With transition-state theory on optB88-vdW//r2SCAN+rVV10 (no better than guessing on published processes), we obtain for the initial uptake of tetraisopropoxohafnium after the inhibitor bis(dimethylamino)dimethylsilane (100 Pa; a layer with a one-molecule gap in each cell wherever it stays) on bare Cu(111) vs. a-SiO2 (4.1 OH/nm²) (precursor partial pressure 10 Pa) (remark: r2SCAN+rVV10 missed its lab check on sticking probabilities; first steps on ideal surfaces, not a film's selectivity; one patch of a glass that a learned potential made; the slab has a lower form; this approach missed its lab check on selectivity; uptake on Cu(111) may be too high; uptake on SiO2 may be too high) a log10 of the uptake rate on Cu(111) over that on SiO2 (150 °C) of 0.0.